Computed values

compound  space group  functional  result
RaHg2Po3  Cmcm  r2SCAN+D4  D_calc 9.59 g/cm³; E_hull (compound itself excluded from the hull) 49 meV per atom; DOS at EF 0.10 per eV per atom
Ba2LaZnTe2 (barium lanthanum zinc telluride)  P-3m1  r2SCAN meta-GGA  D_calc 5.14 g/cm³; E_hull (compound itself excluded from the hull) 243 meV per atom; cohesive energy 3.62 eV/atom; DOS at EF 0.58 per eV per atom
LaYTe4S2  Amm2  r2SCAN+rVV10  D_calc 6.01 g/cm³; E_hull (compound itself excluded from the hull) 66 meV per atom; cohesive energy 4.48 eV/atom; DOS at EF 0.15 per eV per atom
Sc2HfO5  C2/c  r2SCAN meta-GGA  D_calc 5.87 g/cm³; E_hull (compound itself excluded from the hull) 51 meV per atom; cohesive energy 7.37 eV/atom
Bi2O5 (bismuth oxide)  C2/c  r2SCAN+rVV10  D_calc 8.90 g/cm³; cohesive energy 3.57 eV/atom; DOS at EF 0.036 per eV per atom
CaSc4B4ON2  P-3m1  DFT (PBEsol)  D_calc 3.90 g/cm³; E_hull (compound itself excluded from the hull) 114 meV per atom; DOS at EF 0.24 per eV per atom
Pb2Ni3O8 (lead nickel oxide)  C2/m  r2SCAN+U  D_calc 7.29 g/cm³; E_hull (compound itself excluded from the hull) 170 meV per atom
FeIrO2 (iron iridium oxide)  R-3m  r2SCAN+U  D_calc 10.50 g/cm³; E_hull (compound itself excluded from the hull) 256 meV per atom; DOS at EF 0.46 per eV per atom
Sc6Si10O29  P-1  r2SCAN meta-GGA  D_calc 3.26 g/cm³; E_hull (compound itself excluded from the hull) 27 meV per atom; cohesive energy 6.71 eV/atom
DyHfHg2  Fm-3m  r2SCAN meta-GGA  D_calc 13.50 g/cm³; E_hull (compound itself excluded from the hull) 156 meV per atom; DOS at EF 0.39 per eV per atom
Ti(SeO3)2  P21/c  r2SCAN+rVV10  D_calc 3.95 g/cm³; E_hull (compound itself excluded from the hull) 17 meV per atom; cohesive energy 4.71 eV/atom
Nb4CN2  I4/mmm  r2SCAN meta-GGA  D_calc 8.02 g/cm³; E_hull (compound itself excluded from the hull) 78 meV per atom; cohesive energy 7.08 eV/atom; DOS at EF 0.43 per eV per atom